Q: What does LDA give for Ge₂C₃Si₃ [P3m1, no. 156] (remark: doubtful: it includes the strain energy of another functional's geometry)?
A: The energy relative to the composition-weighted average of Ge₅Si₃ and C₅Si₃ in their P3m1 forms is 77.64 meV/atom.